DFT results

PBEsol on HSE06 geometries predicts that Mg on Hf's site next to Nb on Hf's site in monoclinic HfO2 (P21/c) (charge 0, spin 1/2, about C1 symmetry, nucleus: Hf with 7 O at 2.03 to 2.23 Å, 2.17 Å from the atom with the most spin) (remark: this charge is never the stable one) has an atomic spin population (Voronoi partitioning) of -0.011 electrons.